crystal  symmetry  case  method  remark  result
NbN  P-6m2  W on Nb's site  PBEsol on r2SCAN geometries  not checked against measurements  heat of solution of tungsten (references: bulk W and bulk Nb) 1.38 eV
MoO(NH)Cl* decomposition to MoO(NH)* + Cl* over Mo/N-terminated β-Mo$_2$N(001)  -  -  harmonic transition-state theory on optB88-vdW//rev-vdW-DF2  the same calculation in rev-vdW-DF2 missed its lab check on barriers; the program warned about an electronic state  log10(k$_f$/s⁻¹) at 200 °C 10.0; log10(k$_f$/s⁻¹) at 300 °C 10.6; log10(k$_f$/s⁻¹) at 400 °C 10.9; lg(k$_{rev}$/s⁻¹) at 300 °C, site-normalised, unit coverages 6.4
amorphous In-Ga-Zn oxide (In:Ga:Zn = 1:3:2)  -  Ga atom (with a share of the trapped electrons; neighbours O at 1.89, 1.92 and 1.94 Å; nearest metal Zn at 2.38 Å; 3.25 Å from the defect) at interstitial H (charge -1; as a hydroxyl; nearest metals Zn at 2.4 Å, Zn at 2.5 Å, Ga at 2.5 Å, Zn at 2.8 Å and In at 3.1 Å)  r²SCAN  such values missed their lab check; a learned potential made the glass; metals trap two of the electrons, and in HSE06 such forms are almost never as stable as charge +1; includes a lasting rearrangement of the glass  ⁷¹Ga QCC (C_Q) -30.9 MHz; η (EFG) 0.16
4H-carborundum  P6$_3$mc  niobium on the silicon site (Nb$_{Si}$), on the 2a site with 4 C neighbours at a mean 1.88 Å  r²SCAN  the spin is unsure  no. of unpaired e⁻ (charge +1) 0.0; no. of unpaired e⁻ (charge 0) 1; no. of unpaired e⁻ (charge -1) 2; Nb local moment for q = 0 (PAW sphere) 0.64 μB; Nb local moment for q = -1 (PAW sphere) 1.15 μB
otherwise H-covered Ge(001)-2×1  -  reaction Si3H8(g) → SiH(SiH3)2* + H* (dissociative adsorption) at the two atoms of one dimer (bare Ge and bare Ge), 2.56 nm² cell  r2SCAN+rVV10  not checked against measurements  adsorption energy before reaction (negative if bound) -0.59 eV; reaction energy relative to the separated reactants -2.01 eV
amorphous HfO2 with 6.7 OH per nm²  -  reaction O-H* + HfCpCl3 → O-Hf(C5H5)Cl2* + HCl (HfCpCl3 = trichloro(cyclopentadienyl)hafnium) at a full inhibitor layer of bis(dimethylamino)dimethylsilane (bound by SiMe2(NMe2)2 + H* → SiC4H12N* + C2H7N; 1.7 per nm²), 1.19 nm² cell  ωB97M-V//r2SCAN+rVV10  not checked against measurements; from a constrained structure, not a true saddle; one patch of a glass that a learned potential made  transition-state energy relative to the separated reactants -0.74 eV; activation energy E$_a$ referenced to the adsorbed state -0.09 eV; ΔE$_{TS}$, inhibited minus uninhibited surface, each at its best site 0.43 eV
Al(dmap)(CH3) adsorbed on Al-terminated θ-CuAl2(001)  -  dmap: 1-dimethylamino-2-propoxide  r2SCAN+rVV10//rev-vdW-DF2  the same calculation in rev-vdW-DF2 missed its lab check  formation energy relative to Al(s), CH$_4$(g), H$_2$O(g), NH$_3$(g) and H$_2$(g) 2.76 eV
Ga/Ta co-substituted rutile TiO$_2$ (1 Ga and 1 Ta per 16 f.u., each replacing one Ti)  -  lowest arrangement found, stress-free, space group Fmmm, the ideal rutile cell's axes a ≤ b  LDA  not checked against measurements  unit-cell dimension a 4.560 Å; lattice parameter b 4.560 Å; unit-cell edge length c 2.929 Å; V/Z 30.46 Å³; largest cell-angle deviation Δθ$_{max}$ from 90° 0.1 degrees
(001) slab in vacuum with 7 cation layers cleaved from bulk α-PbO$_2$-type TiO$_2$ (space group Pbcn)  -  indexed on a 4.5 × 5.5 × 4.9 Å cell, bare  r2SCAN+rVV10  not checked against measurements  modulus of the in-plane polar displacement u$_{IP}$ (cations relative to anions, slab centre) 0.030 Å; magnitude of the relative cation–anion displacement along the surface normal in the middle of the slab 0.000 Å
the gas-phase reaction MoOF4 + H2 → Mo(O)HF3 + HF  -  -  transition-state theory on r2SCAN-D4//PBE0-D3(BJ)  not checked against measurements  log10 of the pseudo-first-order rate coefficient (s⁻¹) at 200 °C under 100 Pa of the co-reactant -13.2; log10 of the pseudo-first-order rate coefficient (s⁻¹) at 300 °C under 100 Pa of the co-reactant -10.2; log10 of the pseudo-first-order rate coefficient (s⁻¹) at 400 °C under 100 Pa of the co-reactant -8.0
gas-phase reaction SnH3(NCO) → SnH2 + HNCO  -  -  PBE0-D3(BJ)  -  absolute value of the TS imaginary frequency 1322 1/cm; d$_{TS}$(Sn-H), breaking bond 1.791 Å; d$_{TS}$(Sn-N), breaking bond 2.274 Å; R$_{TS}$(N-H) for bond formation 1.462 Å
elementary step CH$_3$C(CH$_2$)NCCHN* → CH$_3$C(CH)NCCHN* + H* at the Co/Si-terminated (100) surface of CoSi  -  -  optB88-vdW//rev-vdW-DF2  not checked against measurements  reaction energy for separately adsorbed reactants and products 0.51 eV
InGaZnO4  P2/m  W on In's site next to a vacancy of In, Ga and Zn ordered in rows, charge 0, on the In site with 6 O at 2.15 to 2.21 Å and the In site with 6 O at 2.17 to 2.23 Å, atom: W with 6 O at 1.83 to 2.17 Å, part of the defect  r2SCAN ΔSCF  such values missed their lab check, which had only other elements  W 4f initial-state CLS vs. W_Ga (q = +3) -1.09 eV
HfVP  Pnma  r2SCAN structure, axes b < a < c  LAK  -  ballistic conductance per unit area across the (111) plane 0.305 ×10¹⁵ S/m²
In-Zn-O in the amorphous phase (In:Zn at. ratio 1:1)  -  O atom (bonded to 3 In and 1 Zn; 2.46 Å from the defect) at an O vacancy holding two H (charge 0; as two H on metals; the missing O was bonded to 3 In and 1 Zn; nearest metals Zn at 1.9 Å, In at 2.1 Å, In at 2.2 Å, In at 2.7 Å and Zn at 3.2 Å)  r²SCAN  such values missed their lab check; a learned potential made the glass  NQCC C_Q for ¹⁷O 1.36 MHz; η (EFG) 0.67
β-ZrF$_4$(100) surface  -  reaction Zr* + F* + HCl(g) → ZrCl* + HF(g) at a top Zr atom (originally bonded to 6 F), 1.54 nm² cell  r2SCAN+rVV10  not checked against measurements  reaction energy of ligand uptake 0.26 eV